r²SCAN gives dilute-limit Sn incorporation in monoclinic Nb6C5 an enthalpy of solution of Sn substituting for Nb of 4.14 eV, an enthalpy of solution of Sn substituting for Nb at the solubility limit of 4.14 eV and a misfit volume of substitutional tin on the niobium sublattice of 2.2 Å³.